Computed values

1. amorphous Si4O5N2, one H2O molecule, at one cell's lowest site, centred 2.26 Å from the nearest atom of the undisturbed glass, closest contact H to O 2.05 Å, at rest: r²SCAN+rVV10 (remark: a learned potential made the glass; for the intact gas, which may also react with the glass) guest harm. vib. freq. (highest, glass fixed) 3680 cm⁻¹, 2nd highest harmonic vibrational wavenumber of the guest in the rigid glass 3570 cm⁻¹, harmonic wavenumber ν̃ of the 3rd highest guest mode in a rigid glass matrix 1590 cm⁻¹, harmonic wavenumber ν̃ of the 4th highest guest mode in a rigid glass matrix 810 cm⁻¹, harmonic wavenumber ν̃ of the 5th highest guest mode in a rigid glass matrix 620 cm⁻¹, harmonic wavenumber ν̃ of the 6th highest guest mode in a rigid glass matrix 440 cm⁻¹
2. adsorbed CO₂ on Al/Ni-terminated NiAl(110): detailed balance with unit sticking on r²SCAN+rVV10//rev-vdW-DF2 (remark: the same calculation in rev-vdW-DF2 missed its lab check on binding energies) log₁₀ of the desorption rate coefficient in s⁻¹ at 200 °C 7.1, log₁₀ of the desorption rate coefficient in s⁻¹ at 300 °C 8.7, log₁₀ of the desorption rate coefficient in s⁻¹ at 400 °C 9.8
3. 3C-SiC [F4̄3m, cubic], F atom occupying a C lattice site, 3C polytype, charge +2, spin 1/2, about C3v symmetry, nucleus: F with 1 Si at 1.82 Å, part of the defect, 2.35 Å from the atom with the most spin: DFT-HSE06 (remark: probably depends on the cell's size) spin-up minus spin-down electron count in the atom's Voronoi cell 0.049 electrons, net s-electron spin within the atom's projector augmented-wave sphere 0.011 electrons, net p-electron spin within the atom's projector augmented-wave sphere -0.004 electrons
4. Pt(110) slab, initially bare, with Cl surface coverage of 18.4 atoms per square nanometre, removal of one surface atom as PtCl2(g), 0.87 nm² cell: r²SCAN+rVV10 (remark: not checked against measurements; a rebuilt layer, which a real surface needn't reach; an upper bound) energy of removal at the most favourable site found, using surface ligands where any are needed 3.61 eV
5. decomposition of adsorbed Al(CH₃)F to adsorbed AlF and adsorbed CH₃ on Al/Co-terminated CoAl(110): harmonic transition-state theory on optB88-vdW//rev-vdW-DF2 (remark: the same calculation in rev-vdW-DF2 missed its lab check on barriers) log₁₀ of the forward rate constant kf (s⁻¹) at 200 °C 8.2, log₁₀ of the forward rate constant kf (s⁻¹) at 300 °C 8.8, log₁₀ of the forward rate constant kf (s⁻¹) at 400 °C 9.2, log10 of the backward rate constant in site⁻¹ s⁻¹ at 300 °C and unit coverages 8.2
6. NbRh [P2/m, monoclinic], r2SCAN structure, axes b < a < c: DFT-PBEsol (remark: the lattice has imaginary phonons at 295 K in one or more functionals) product of bulk resistivity and electron mean free path ρ0λ (constant λ, conductivity averaged over directions) 7.71 ×10⁻¹⁶ Ω m²
7. the aqueous cleavage of the Si-O bond of Si(SiH3)3-OH (a cluster model of silicon) by HF2⁻, 3 further explicit waters, etchant at 1 mol/L, associative path: ωB97M-V/SMD//B3LYP-D4 (remark: this method missed its lab check) gas-phase electronic energy component of the Gibbs free energy of activation at 25 °C -92.7 kJ/mol, solvation part of ΔG_act (continuum model, T = 25 °C) 79.4 kJ/mol, vibrational zero-point term in the activation Gibbs energy at T = 25 °C 9.9 kJ/mol, finite-temperature enthalpy correction to the Gibbs free energy barrier (without ZPVE) at 25 °C -1.6 kJ/mol, contribution of the entropy of activation to ΔG‡ at 25 °C (−TΔS‡) 57.9 kJ/mol
8. amorphous SiO₂ surface bearing 4.1 OH groups per nm², reaction O-Si(SiCl3)Cl2* + H2O → O-Si(SiCl3)Cl(OH)* + HCl (co-reactant's ligand exchange; following O-H* + Si2Cl6 → O-Si(SiCl3)Cl2* + HCl; the grafted Si is bonded to one O of the surface; SiCl3 = trichlorosilyl), 1.45 nm² cell: rev-vdW-DF2//r²SCAN+rVV10 (remark: not checked against measurements; one patch of a glass that a learned potential made) energy of adsorption before reaction, with negative values for bound states -0.50 eV, ΔE_rxn from the separated reactants to the separated products -0.24 eV, energy change from separated reactants to products still adsorbed on the surface -0.50 eV, energy cost of desorbing the gaseous product from the surface 0.26 eV
9. BH₃* on F-precovered Ir(111), 13.6 F nm⁻², 1.03 nm² cell: r²SCAN+rVV10//rev-vdW-DF2 (remark: the same calculation in rev-vdW-DF2 missed its lab check on clean surfaces; it binds differently on the clean surface) adsorption energy difference from the bare surface (positive if weaker) 3.00 eV
10. reaction Mo(acac)* + H* → Mo* + Hacac* on Mo(321), Hacac: acetylacetone (enol), acac: acetylacetonate: harmonic transition-state theory on RPBE//rev-vdW-DF2 (remark: a much lower path may exist; only an estimate, as no saddle converged) base-10 logarithm of the per-site forward rate constant in s⁻¹ at 200 °C and unit coverages -6.4, base-10 logarithm of the per-site forward rate constant in s⁻¹ at 300 °C and unit coverages -2.7, base-10 logarithm of the per-site forward rate constant in s⁻¹ at 400 °C and unit coverages -0.2, log10 of the backward rate constant in site⁻¹ s⁻¹ at 300 °C and unit coverages 5.1
11. an N vacancy near the interface of SiO2 on GaN(1-100), 0.6 Å into the GaN from interface 2, at a site bonded to 3 Ga + 1 Si: DFT-r2SCAN (remark: one site in one model; one charge is only metastable; the defect moves or rebonds away from this site; the same calculation in HSE06 missed its lab check) thermodynamic charge-state transition energy (+1/0) from the valence band top of GaN 2.52 eV, thermodynamic charge-state transition energy (+1/-1) from the valence band top of GaN 2.50 eV, thermodynamic charge-state transition energy (0/-1) from the valence band top of GaN 2.49 eV
12. a-InGaZnO₄, Ga atom (bonded to 4 O at 1.83 to 1.86 Å), defect-free, quenched sample 4: LAK on r²SCAN geometries (remark: such values missed their lab check; a learned potential made the glass) C_Q(⁷¹Ga) 19.9 MHz
13. Cl-Ge(111) surface with each top Ge atom singly terminated, etch step (*Ge)3GeCl + HF(g) → (*Ge)3GeF + HCl(g) (HF replacing Cl), 1.25 nm² cell: transition-state theory on HSE06-D3(BJ)//r²SCAN+rVV10 with a ωB97M-V cluster correction (remark: r2SCAN+rVV10 missed its lab check on barriers) log10 of the reaction rate per free site in s⁻¹ from the gas phase at 1 Torr and 25 °C -16.8, log10 of the reaction rate per free site in s⁻¹ from the gas phase at 1 Torr and 250 °C -8.5, log10 of the reaction rate per free site in s⁻¹ from the gas phase at 1 Torr and 600 °C -4.0, log10 k (k in s⁻¹, reaction from the adsorbed state, 25 °C) -10.0
14. MoSi₂ [I4/mmm, tetragonal], freestanding 1.36 nm (110) film, 6 atomic layers: RPBE on rescaled r²SCAN geometries (remark: not checked against measurements) per-atom excess energy E_exc vs. bulk (0 K) 0.253 eV atom⁻¹, excess energy normalized by the nominal surface area at 0 K 2.02 J m-2
15. mono-H-terminated Si(100)-(2×1) (one H bonded to each dimer atom), etch step (*Si)2SiF2 + HF(g) + H2O(g) → (*Si)SiF3 + *SiH + H2O(g) (HF breaking the Si-Si back bond, with H2O as the proton's relay; once the site has reacted with 1 HF), 1.18 nm² cell: transition-state theory on rev-vdW-DF2//r²SCAN+rVV10 (remark: r2SCAN+rVV10 missed its lab check on barriers) log10 of the surface reaction rate constant in s⁻¹ at 25 °C, from the adsorbed state -8.6, log10 of the surface reaction rate constant in s⁻¹ at 250 °C, from the adsorbed state -0.3, log10 of the surface reaction rate constant in s⁻¹ at 600 °C, from the adsorbed state 4.2
16. a-Al₂O₃ with an OH site density of 7.2 sites/nm², reaction O-H* + MoO2Cl2 → O-MoO2Cl* + HCl at a full inhibitor layer of hexafluoroacetylacetone (enol) (bound by Hhfac + OH* → C5HO2F6* + H2O; 2.7 per nm²), less one molecule per cell,, 1.11 nm² cell: r²SCAN+rVV10 (remark: one patch of a glass that a learned potential made; the slab has a lower form) dTS(H–Cl), reacting atoms 1.61 angstrom, dTS(Mo–O), reacting atoms 2.19 angstrom, dTS(O–H), reacting atoms 1.13 angstrom, dTS(Mo–Cl), reacting atoms 3.41 angstrom
17. amorphous indium gallium zinc oxide with an atomic ratio of In:Ga:Zn = 2:1:1, Ga atom (bonded to 4 O; 2.66 Å from the defect) at interstitial H (charge -1; as a hydroxyl; nearest metals Ga at 2.4 Å, Ga at 2.7 Å, In at 2.7 Å, Ga at 2.8 Å and Ga at 3.1 Å): HSE06 on r²SCAN geometries (remark: such values missed their lab check; a learned potential made the glass; the structure isn't a minimum in HSE06; it may ionize in a larger cell; metals trap two of the electrons, and in HSE06 such forms are almost never as stable as charge +1) C_Q(⁷¹Ga) 8.6 MHz
18. gaseous Si(NCO), name: (isocyanato)silicon: ωB97M-V without VV10//ωB97X-D3(BJ) (remark: not checked against measurements) static isotropic electronic polarizability α_iso 9.06 Å3
19. gas-phase dissociative electron attachment e⁻ + SiH2(NHMe2) → SiH2⁻ + HNMe2: B2GP-PLYP-D3(BJ)//ωB97X-D3(BJ) (remark: not checked against measurements) 0 K thermochemical threshold energy 0.39 eV
20. OH adsorbed on Al-terminated Al3Ta(110): rev-vdW-DF2 net adsorbate charge (Bader partitioning of the electron density) -0.95 e, change in work function due to adsorption of one adsorbate per 1.4 nm² -0.07 eV, highest harmonic wavenumber of the adsorbate 3572 cm⁻¹
21. TiSi [Pnma], jump of one host Si atom into a neighboring Si vacancy, 3.42 Å jump with fractional vector 0.5, 0, -0.21: DFT-r2SCAN (remark: not checked against measurements) forward hop barrier 2.85 eV
22. N on O's site in amorphous In-Ga oxide (In:Ga = 1:5), charge +1, as N bonded to an O, with O bonded to Ga at 1.86 Å, Ga at 1.97 Å, and N bonded to Ga at 2.00 Å, Ga at 2.01 Å, Ga at 2.12 Å: DFT-r2SCAN (remark: a learned potential made the glass) O-N bond length 1.516 angstrom, highest local vibrational mode frequency of the defect (harmonic, frozen host) 812 cm⁻¹, Bader charge on that O atom -0.94 e, Bader charge on that N atom -0.91 e
23. Co [P6₃/mmc, hexagonal], alternating A- and B-type close-packed steps on the (0001) surface, unreconstructed, one layer high, from the vicinal (01-14) surface with terraces 4.2 Å wide, mean of two alternating steps: RPBE on rescaled PBEsol geometries (remark: the same calculation in r2SCAN+rVV10 missed its lab check) formation energy per step-edge period 384 meV, formation energy per unit length of step edge 152.9 meV/Å
24. reaction Ru(CH2CHCHCH2)(PhEt)* → Ru(CH2CHCHCH2)* + PhEt* on Ru(0001) precovered with 3.8 NH per nm², 1.59 nm² cell, PhEt: ethylbenzene: rev-vdW-DF2 (remark: this method missed its lab check on clean surfaces' barriers; the top lies below the separated reactants or products) forward barrier Ea,fwd, referenced to the adsorbed reactant -0.02 eV, ETS relative to the gas-phase reactant -2.12 eV
25. the gas-phase dissociative ionization e⁻ + BF3(thf) → BF2(thf)⁺ + F + 2 e⁻, thf: tetrahydrofuran: PBE0-D3(BJ)//ωB97X-D3(BJ) (remark: not checked against measurements) 0 K thermochemical threshold energy 11.88 eV
26. gaseous AlF2Cl, name: chlorodifluoroaluminium: binary-encounter-Bethe (BEB) theory on Hartree-Fock orbitals with an ωB97M-V threshold (remark: not checked against measurements) total electron-impact ionization cross section Q_ion(15 eV) 0.295 Å², total electron-impact ionization cross section Q_ion(20 eV) 1.48 Å², total electron-impact ionization cross section Q_ion(30 eV) 3.75 Å², total electron-impact ionization cross section Q_ion(50 eV) 5.91 Å², total electron-impact ionization cross section Q_ion(70 eV) 6.61 Å², total electron-impact ionization cross section Q_ion(100 eV) 6.74 Å²
27. non-crystalline HfO₂ with an areal fluorine density of 6.7 atoms nm⁻², full inhibitor layer of butanethiol (bound by BuSH + F* → C4H9S* + HF), 1.19 nm² cell, 4.2 molecules per nm²: r²SCAN+rVV10 (remark: one patch of a glass that a learned potential made; sensitive to the site; the full layer is unfavourable at 200 °C and 100 Pa; the slab has a lower form; this layer may not form) ⟨d(S–Hf)⟩ for bonds to the surface 2.61 angstrom, mean fragment charge (Bader) for the largest adsorbed piece of a molecule -0.57 e, supercell dipole moment change from the uninhibited surface, positive when the positive end points to the vacuum 0.63 e Å
28. GaAs [F4̄3m, cubic], coherent twin interface on the (111) plane, a rotation twin, under 3% compressive strain along the plane's normal, counting the work against that constant stress: HSE06 on r²SCAN geometries (remark: not checked against measurements) planar fault energy 29.2 mJ/m²
29. aqueous [WO₂(C₉H₆NO)(OH)(H₂O)] complex, distorted octahedral, singlet, ligand bound by 1 phenolic O and 1 ring N; ligand, in any protonation state: 8-hydroxyquinolinate: B3LYP-D4/C-PCM with no outer waters oxygen–hydrogen bond length for the most positive hydrogen 0.972 angstrom, zero-point energy 458.3 kJ/mol, number of atoms coordinated to W 6
30. solid Zr(C8H14NO2)2(OiPr)2 (C8H14NO2 has SMILES CCN(CC)C(=O)C=C(C)[O-]), molecular crystal, space group P21/c, 4 formula units per primitive cell: r²SCAN+rVV10//rev-vdW-DF2 (remark: the same calculation in rev-vdW-DF2 missed its lab check on differences between like compounds) static sublimation energy without vibrational contributions 186.8 kJ/mol, estimated sublimation enthalpy ΔH_sub at 298 K (static ΔE_sub − 2RT) 181.8 kJ/mol
31. Σ93 (825)[11-2] symmetric tilt grain boundary in fcc Rh: DFT-PBEsol (remark: the same calculation in r2SCAN missed its lab check) grain boundary energy 1.725 J m-2
32. pair of neutral In and Pt atoms in vacuum, lowest electronic state found, relative to the separate atoms: scalar-relativistic MP2 (remark: not checked against measurements; lacks spin-orbit coupling, which matters here) energy relative to the separated atoms at R = 1.1 Å 196.3 eV, energy relative to the separated atoms at R = 1.2 Å 126.5 eV, energy relative to the separated atoms at R = 1.3 Å 81.60 eV, energy relative to the separated atoms at R = 1.4 Å 51.43 eV, energy relative to the separated atoms at R = 1.5 Å 31.49 eV, energy relative to the separated atoms at R = 1.6 Å 18.47 eV